CCSD(T)//ωB97X-D3(BJ) run on gas-phase ion-pair formation e⁻ + PhNO2 → C6H4NO2⁺ (SMILES O=[N+]([O-])c1[c]cccc1) (rearranged) + H⁻ + e⁻, parent molecule: nitrobenzene (remark: not checked against measurements) finished: thermodynamic threshold energy at 0 K = 11.81 eV
ωB97M-V//ωB97X-D3(BJ) run on process BFBr(g) + e⁻ → BBr(g) + F⁺(g) + 2e⁻ (remark: not checked against measurements) finished: thermodynamic threshold energy at 0 K = 22.84 eV
B2GP-PLYP-D3(BJ)//ωB97X-D3(BJ) run on the gas-phase dissociative ionization e⁻ + Cu(OH) → Cu⁺ + OH + 2 e⁻ (remark: not checked against measurements) finished: thermodynamic threshold energy at 0 K = 10.95 eV
PBE0-D3(BJ)//ωB97X-D3(BJ) run on gas-phase ion-pair process e⁻ + Ge(SiH₃)₂ → Ge(SiH₃)⁺ + SiH₃⁻ + e⁻ (remark: not checked against measurements) finished: thermodynamic threshold energy at 0 K = 8.72 eV
ωB97M-V//ωB97X-D3(BJ) run on the gas-phase ion-pair formation e⁻ + Mo(NtBu)(OH) → Mo(NtBu)⁺ + OH⁻ + e⁻ (remark: not checked against measurements) finished: thermodynamic threshold energy at 0 K = 9.31 eV
CCSD(T)//ωB97X-D3(BJ) run on the gas-phase dissociative ionization e⁻ + WI → W + I⁺ + 2 e⁻ (remark: not checked against measurements; includes a large, rough spin-orbit shift; a ground state's spin is unsure) finished: thermodynamic threshold energy at 0 K = 13.08 eV
B2GP-PLYP-D3(BJ)//ωB97X-D3(BJ) run on gas-phase dissociative ionization e⁻ + Fe(CO)3(SMe2) → Fe(CO)2(SMe2) + CO⁺ + 2 e⁻ (remark: not checked against measurements; a ground state's spin is unsure; spin-contaminated; an electronic state is unsure) finished: thermodynamic threshold energy at 0 K = 16.07 eV
r²SCAN-D4//ωB97X-D3(BJ) run on the gas-phase dissociative electron attachment e⁻ + PH2(SH) → PH(SH) + H⁻ (remark: not checked against measurements) finished: thermodynamic threshold energy at 0 K = 2.35 eV
PBE0-D3(BJ)//ωB97X-D3(BJ) run on the gas-phase dissociative ionization e⁻ + Co(PF3)2 → Co(PF3) + PF3⁺ + 2 e⁻ (remark: not checked against measurements; the double hybrid and the other functionals disagree) finished: thermodynamic threshold energy at 0 K = 12.68 eV
CCSD(T)//ωB97X-D3(BJ) run on the gas-phase ion-pair formation e⁻ + tBuCOOH → (CH3)3CCO2⁺ (as loosely held pieces) + H⁻ + e⁻, parent molecule: pivalic acid (remark: not checked against measurements) finished: thermodynamic threshold energy at 0 K = 9.70 eV
PBE0-D3(BJ)//ωB97X-D3(BJ) run on the gas-phase dissociative electron attachment e⁻ + SiBr(NMe2)3 → SiBr(NMe2)2 + NMe2⁻ (remark: not checked against measurements) finished: thermodynamic threshold energy at 0 K = 3.54 eV
r²SCAN-D4//ωB97X-D3(BJ) run on the gas-phase dissociative electron attachment e⁻ + SnF2(NH2) → SnF2⁻ + NH2 (remark: not checked against measurements) finished: thermodynamic threshold energy at 0 K = -0.04 eV
CCSD(T)//ωB97X-D3(BJ) run on gas-phase ion-pair formation e⁻ + TeCl(NMe2) → TeCl⁻ + NMe2⁺ + e⁻ (remark: not checked against measurements; a ground state's spin is unsure; the ion is taken intact, though it has a lower isomer) finished: thermodynamic threshold energy at 0 K = 8.65 eV
r²SCAN-D4//ωB97X-D3(BJ) run on the gas-phase ion-pair formation e⁻ + SiH2(NiPr2) → SiH2⁻ + NiPr2⁺ (rearranged) + e⁻ (remark: not checked against measurements) finished: thermodynamic threshold energy at 0 K = 6.90 eV
PBE0-D3(BJ)//ωB97X-D3(BJ) run on the gas-phase ion-pair formation e⁻ + ZrCl3(NMe2) → ZrCl2(NMe2)⁺ + Cl⁻ + e⁻ (remark: not checked against measurements) finished: thermodynamic threshold energy at 0 K = 8.22 eV
ωB97M-V//ωB97X-D3(BJ) run on gas-phase dissociative ionization e⁻ + MoO2(NEtMe) → MoO(NEtMe)⁺ + O + 2 e⁻ (remark: not checked against measurements) finished: thermodynamic threshold energy at 0 K = 13.53 eV
r²SCAN-D4//ωB97X-D3(BJ) run on gas-phase dissociative ionization e⁻ + AlMe2(StBu) → AlMe2⁺ + StBu + 2 e⁻ (remark: not checked against measurements) finished: thermodynamic threshold energy at 0 K = 10.08 eV
B2GP-PLYP-D3(BJ)//ωB97X-D3(BJ) run on the gas-phase ion-pair formation e⁻ + CH3CHF2 → CH3CF2⁺ + H⁻ + e⁻, parent molecule: 1,1-difluoroethane (remark: not checked against measurements) finished: thermodynamic threshold energy at 0 K = 11.42 eV
CCSD(T)//ωB97X-D3(BJ) run on gas-phase dissociative electron attachment e⁻ + TaCl2(NMe2) → TaCl2 + NMe2⁻ (remark: not checked against measurements; a ground state's spin is unsure) finished: thermodynamic threshold energy at 0 K = 3.58 eV
r²SCAN-D4//ωB97X-D3(BJ) run on reaction SiH(NiPr₂)(g) + e⁻ → Si(NiPr₂)⁺(g) + H(g) + 2e⁻ (remark: not checked against measurements) finished: thermodynamic threshold energy at 0 K = 9.02 eV
B2GP-PLYP-D3(BJ)//ωB97X-D3(BJ) run on reaction CHClBr₂(g) + e⁻ → CClBr₂⁻(g) + H(g) (remark: not checked against measurements) finished: thermodynamic threshold energy at 0 K = 1.72 eV
r²SCAN-D4//ωB97X-D3(BJ) run on the gas-phase dissociative ionization e⁻ + Nb(O)H3 → NbH3⁺ + O + 2 e⁻ (remark: not checked against measurements) finished: thermodynamic threshold energy at 0 K = 16.16 eV
ωB97M-V//ωB97X-D3(BJ) run on gas-phase dissociative ionization e⁻ + SnH(OMe)3 → Sn(OMe)3⁺ + H + 2 e⁻ (remark: not checked against measurements) finished: thermodynamic threshold energy at 0 K = 10.62 eV
r²SCAN-D4//ωB97X-D3(BJ) run on e + LuH → Lu+ + H- + e (ion-pair production, gas phase) (remark: not checked against measurements) finished: thermodynamic threshold energy at 0 K = 8.11 eV
B2GP-PLYP-D3(BJ)//ωB97X-D3(BJ) run on the gas-phase ion-pair formation e⁻ + HfCp(NMe2) → Hf(NMe2)⁺ + Cp⁻ + e⁻ (remark: not checked against measurements) finished: thermodynamic threshold energy at 0 K = 8.22 eV
PBE0-D3(BJ)//ωB97X-D3(BJ) run on gas-phase negative-ion formation process BO + e⁻ → O + B⁻ (remark: not checked against measurements) finished: thermodynamic threshold energy at 0 K = 7.86 eV
PBE0-D3(BJ)//ωB97X-D3(BJ) run on gas-phase dissociative electron attachment e⁻ + NHtBu → NtBu + H⁻, parent molecule: tert-butylaminyl radical (remark: not checked against measurements) finished: thermodynamic threshold energy at 0 K = 2.98 eV
ωB97M-V//ωB97X-D3(BJ) run on gas-phase dissociative electron attachment e⁻ + SiH2(SiMe3) → SiH2⁻ + SiMe3 (remark: not checked against measurements) finished: thermodynamic threshold energy at 0 K = 1.48 eV
B2GP-PLYP-D3(BJ)//ωB97X-D3(BJ) run on the gas-phase ion-pair formation e⁻ + ScCl2(OEt) → ScCl(OEt)⁺ + Cl⁻ + e⁻ (remark: not checked against measurements) finished: thermodynamic threshold energy at 0 K = 8.04 eV
r²SCAN-D4//ωB97X-D3(BJ) run on the gas-phase dissociative ionization e⁻ + C2HF3 → CHF=CF + F⁺ + 2 e⁻, parent molecule: trifluoroethylene finished: thermodynamic threshold energy at 0 K = 22.87 eV
CCSD(T)//ωB97X-D3(BJ) run on Cl⁻ + MoCl₄⁺ ion-pair channel of gas-phase MoCl₅ under electron impact (remark: not checked against measurements; some of this molecule's thresholds have a large triples correction) finished: thermodynamic threshold energy at 0 K = 7.12 eV
ωB97M-V//ωB97X-D3(BJ) run on gas-phase dissociative electron attachment e⁻ + MoCpMe(CO) → MoCpMe⁻ + CO (remark: not checked against measurements; a ground state's spin is unsure) finished: thermodynamic threshold energy at 0 K = 0.96 eV